According to HSE06-D3(BJ)//r²SCAN+rVV10, the reaction OH* + phenol → OPh* + H2O (surface group's replacement) on hydroxylated hexagonal La2O3(0001), with 10.0 OH per nm² (1.20 nm² cell) (remark: not checked against measurements; the product isn't quite the equation's) has an energy of the separated products relative to the separated reactants of -0.79 eV, an energy change from separated reactants to products still adsorbed on the surface of -1.47 eV and an E_des of the gaseous product of 0.68 eV.
According to r²SCAN+rVV10, the ligand transfer F* + HCOOH → HCOO* + HF, which hands HCOO to a top Zr atom (originally bonded to 5 F and 3 O) on surface-fluorinated monoclinic ZrO₂(1̄11) (F coverage: 18.0 atoms/nm²) (1.33 nm² supercell) (remark: not checked against measurements; the product has a lower form; the starting site has a lower form; the surface is metastable, as it has a lower form) has a ΔE (separated reactants → separated products) of 0.19 eV and a desorption energy (E_des) of the gas-phase product of 0.61 eV.
At the RPBE//r²SCAN+rVV10 level, the reaction NH* → N* + H* (decomposition of an adsorbed fragment; the group's H moves to a surface Ge atom that is bonded to its site) bridging neighbouring atoms of two dimers in one row (Ge and Ge) on otherwise adsorbate-free Ge(001)-(2×1) (2.56 nm² supercell) (remark: not checked against measurements; the surface rearranged as it relaxed) shows an energy change of the reaction of 1.03 eV.
At the PBE0-D3(BJ) on r²SCAN+rVV10 geometries level, the reaction Si-N + HBr → Si-Br + H-N of one molecule with one Si-N bond in amorphous Hf2Si2O5N2 (at one 1.78 Å bond picked for a low product and as typical, with the attacked Si bonded to 3 O and 1 N, and the leaving N to 3 Si at angles of 116° and 120° to the bond) (remark: the same calculation in r2SCAN+rVV10 missed its lab check on reaction energies; a learned potential made the glass; the search is unsure in glasses with a metal; the molecule falls apart with next to no barrier) shows an energy change on reaction, starting from the free gas and the gas-free glass (negative when favoured) of -0.77 eV.
According to HSE06-D3(BJ)//r²SCAN+rVV10, the etch step (*P)2(*PH)GaBr → the surface without it + GaBr(g) (GaBr leaving; once the site has reacted with 1 HBr) on clean GaP(110) (1.25 nm² supercell) (remark: not checked against measurements; it's only for a move to another site) has an E_rxn to the adsorbed product state of 2.12 eV.
According to r²SCAN+rVV10//rev-vdW-DF2, the elementary step HCOOH* → HCOO* + H* on CO-covered Rh(211) with 9.4 preadsorbed CO per nm² (supercell area of 1.07 nm²) (remark: not checked against measurements; the slab's lower magnetic state isn't used) has a ΔrE for separately adsorbed species of 0.06 eV.
According to r²SCAN+rVV10//rev-vdW-DF2, the reaction Co(CH3N(CH3)CH2CHN(CH3)CH3)* → Co* + CH3N(CH3)CH2CHN(CH3)CH3* on Co/Si-terminated CoSi2(110) (remark: this method puts whole depositions too far uphill) has a ΔrE for separately adsorbed species of -0.54 eV.
According to RPBE//rev-vdW-DF2, the reaction CH2NH2* → CH2* + NH2* on Si/Ti-terminated Ti5Si3(0001) (remark: not checked against measurements; the program warned about an electronic state) has a ΔrE for separately adsorbed species of -0.57 eV.